DFT results

Task: estimate the SOGGA11 result for a neutral Se-on-S antisite (Se_{S}) (site 1 of 2) in Y4AgSeS2 (P2/m) (32 atoms per supercell).
Answer: mean density of states in a window of roughly ±0.4 eV centred on E_F 0.537 states/eV per atom